harmonic transition-state theory on rev-vdW-DF2 gives the reaction Mo((CH3)3CN)2(N(CH3)2)2* + H* → Mo((CH3)3CN)2(N(CH3)2)* + HN(CH3)2* on Mo(110) (remark: this method missed its lab check on barriers; only an estimate, as no saddle converged) a log10 of the forward rate constant in s⁻¹ at 200 °C, per site at unit coverages of -4.2, a log10 of the forward rate constant in s⁻¹ at 300 °C, per site at unit coverages of -1.1, a log10 of the forward rate constant in s⁻¹ at 400 °C, per site at unit coverages of 1.1 and a 300 °C reverse rate constant per site at unit coverages, log10(k/s⁻¹) of -3.8.
r2SCAN gives an O atom (bonded to 1 Ga and 3 Zn at 1.87 to 2.08 Å) in amorphous InGaZnO_x (In/Ga/Zn molar ratio 1/3/2) (melt-quench model no. 3, without defects) (remark: such values missed their lab check; a learned potential made the glass) a C_Q(¹⁷O) of 2.67 MHz and a quadrupole asymmetry parameter η of 0.08.
r2SCAN-D4/SMD//B3LYP-D4 gives Si–Ge bond cleavage in SiH2(OH)-GeH3 (a cluster model of SiGe) by OH⁻ in aqueous solution (explicit solvation by 3 further H2O, 1 mol dm⁻³ etchant, by an associative mechanism) (remark: this method missed its lab check; ωB97M-V's barriers for Ge and SiGe are far above those from measured etch rates) a Gibbs free energy barrier at 25 °C (largest rise from the reactants or any preceding minimum) of 57.3 kJ mol⁻¹ and a log10 of the per-bond transition state theory rate in s⁻¹ at 25 °C in 1 M etchant of 2.8.
PBE0-D3(BJ)//ωB97X-D3(BJ) predicts that the gas-phase dissociation S(NH2)2 → H2NS + NH2 (remark: not checked against measurements) has a bond strength (BDE, 0 K) of 2.48 eV.
r2SCAN ΔSCF on r2SCAN+rVV10 geometries predicts that a surface Hf atom (bonded to 7 O; 1.5 Å below the adsorbate-free surface's top heavy atom) beside intact adsorbed O3 on hydroxylated m-HfO2(-111) slab with 2.3 singly coordinated and 2.3 bridge-bonded OH groups per nm² of surface (coverage = 0.76/nm2) (remark: its lab check passed, but had no case like this; its calibration, in a metal, may not carry over; less sure for a transition metal in a compound) has an E_B(Hf 4f7/2) (adsorbate-free surface E_vac = 0, calibrated to one experimental line) of 21.64 eV.
r2SCAN predicts that P_Si-H_i in zircon-type HfSiO4 (minimum-energy configuration at every charge state) (remark: not checked against measurements) has a (-2/0) thermodynamic transition level above the valence band edge of 5.14 eV, a pressure derivative of the (0/-2) level position above the valence-band maximum of 22 meV/GPa and a d[E_C − ε(0/-2)]/dP of 2 meV/GPa.
LAK on r2SCAN geometries gives an O atom (bonded to 2 In and 1 Ga; 2.72 Å from the defect) at an O vacancy holding one H (charge +1; as H on metal; the missing O was bonded to 1 In and 3 Zn; nearest metals Zn at 1.9 Å, Zn at 2.3 Å, In at 2.6 Å, Zn at 2.9 Å and Ga at 3.2 Å) in a-InGaZnO4 (cooling rate 270 K/ps) (remark: such values missed their lab check; a learned potential made the glass; includes a lasting rearrangement of the glass) a C_Q(¹⁷O) of 5.02 MHz.
RPBE//rev-vdW-DF2 gives Br atom transfer from adsorbed SiBr3 to the Si-terminated NbSi2(10-12) surface, leaving SiBr2* (remark: not checked against measurements) a reaction energy for separately adsorbed reactants and products of -0.36 eV.
HSE06 gives C_N-O_N in beta-Si3N4 (minimum-energy configuration at every charge state) (remark: the pair may not be bound; not checked against measurements) a relaxation volume ΔV_rel of the +1 charge state, Fermi energy at the valence band edge of 2.6 Å³ and a trace of the relaxation volume tensor for q = +1, E_F at the CBM of 4.8 Å³.
r2SCAN gives a Zn atom (bonded to 4 O; 3.13 Å from the defect) at an O vacancy (charge +2; the missing O was bonded to 2 In and 2 Zn; nearest metals Zn at 1.7 Å, In at 2.6 Å, Ga at 3.0 Å, Zn at 3.1 Å and Zn at 3.2 Å) in amorphous InGaZnO_x (In/Ga/Zn molar ratio 1/1/2) (remark: not checked against measurements; a learned potential made the glass; includes a lasting rearrangement of the glass; without the cell's charged background, about 0.2 eV higher per unit of positive charge; with the core hole its sign may differ) a Zn 1s binding energy shift in the initial-state approximation, relative to the Zn mean in the pristine film of 0.15 eV and a Zn 1s BE shift (initial state only, same atom, defective minus pristine) of -0.04 eV.
PBEsol predicts that a 6-atom Mn cluster on bare cubic TaN(100), distorted (remark: a soft, vacancy-free slab, unlike the real crystal; the same calculation in r2SCAN+rVV10 missed its lab check; reactions weren't searched for, so a lower one may exist) has an energy of the configuration with broken surface bonds relative to the lowest-energy intact one of -0.19 eV.
r2SCAN + Landauer transport gives the 22° asymmetric grain boundary (10 -9 -1 7)/(5 -11 6 7) containing C solute atoms in close-packed hexagonal Ru (lowest-energy configuration found, 3.37 solute atoms/nm²) (remark: this method missed its lab check on pure metals' clean boundaries) a solute-induced increase in specific grain boundary resistance of -0.011 fΩ m², a specific resistance of 0.651 fΩ m², an electron reflection coefficient R (mean), (10 -9 -1 7) side incidence of 50.3 %, an electron reflection coefficient R (mean), (5 -11 6 7) side incidence of 51.4 % and an area-normalized Landauer conductance of 0.7812 ×10¹⁵ S/m².
scalar-relativistic r2SCAN gives an isolated pair of neutral Ba and Os atoms (lowest electronic state found, positive if the Os end is positive) a μ(R = 1.5 Å) of -0.84 D, a μ(R = 1.6 Å) of -1.22 D, a μ(R = 1.8 Å) of -2.34 D, a μ(R = 2 Å) of -6.08 D and a μ(R = 2.2 Å) of -6.83 D.
HSE06 ΔSCF on r2SCAN+rVV10 geometries gives a C atom (in C5H5Ru; bonded to H, 2 C and Ru; one of 5 alike) of the adsorbed product of the step Si-H* + RuCp2 → Si-Ru(C5H5)* + CpH on Si(100)-(2×1), with one H on each dimer atom (coverage 0.85 per nm²) (remark: not checked against measurements; the product may have lower forms; less sure, as electrons probably drifted into a level that the hole pulls down) a core-level C 1s binding-energy shift (relative to C bonded to H, 2 C and Ru in gaseous RuCp2) of -0.31 eV.
ωB97X-D3(BJ) predicts that gaseous TaF4(NCO)⁻ (doublet, anion of: tetrafluoro(isocyanato)tantalum) has a highest Hirshfeld spin population among the fluorine atoms of 0.05 and a Hirshfeld spin population on the isocyanato ligand of 0.10.
RPBE//rev-vdW-DF2 gives Mo(NH)Br2(ad) → MoNBr2(ad) + H(ad) on β-Mo2N(001) (Mo/N-terminated) (remark: this method puts whole depositions too far uphill) a reaction energy for separately adsorbed reactants and products of -0.31 eV.